Computed values

According to r2SCAN, the zircon-type dysprosium orthovanadate(110) surface (5.0 Å thin film) has a largest local magnetic moment (spin contribution) of 4.890 μB. According to v2-sregTM, a 2D slab of ZrNbSe4 (space group P2/m, monoclinic) (2 monolayers) has a DOS within ~0.2 eV of EF of 0.459 states/eV per atom. At the r2SCAN level, a thin (11-20)-oriented layer of Cs3K2AuAs2 (thickness t ≈ 9 Å (ordered-cell indices), Ag substitution at the outermost Au sites) shows an electron affinity (EA) of 1.9 eV. According to PET-OMat-S+D3(BJ) (machine-learned potential), Hg3STe2 (space group Cmc2_1, orthorhombic) has a frequency of the lowest Γ-point optical mode (negative values denote imaginary frequencies) of 13.16 cm⁻¹. According to HSE06, a neutral yttrium monovacancy (V_Y) in YAu4Sn (space group P4/mmm, tetragonal) (supercell size: 24 atoms) has a DOS within ~0.4 eV of EF of 0.319 states/eV per atom. According to r2SCAN, a tantalum atom occupying a cadmium lattice site (Ta_Cd) in CdIn2O4 (cadmium indium oxide) (space group I4_1/amd, tetragonal) (1 of 4 replaced) (remark: doubtful: two programs disagree under PBEsol) has a substitution energy E_sub of -0.3 eV. According to vdW-DF-cx, an antimony atom occupying a selenium lattice site (Sb_Se) (next to 1 Mo and 2 Ti) in TiMo3Se3Te5 (space group P1, triclinic) (1 of 6 replaced) has a DOS within ~0.4 eV of EF of 0.521 states/eV per atom. According to PET-OMat-S (machine-learned potential), the Ga3Bi(0001) surface (space group P6_3/mmc, hexagonal) (4.6 Å thin film) has a surface energy σ of 0.3 J/m².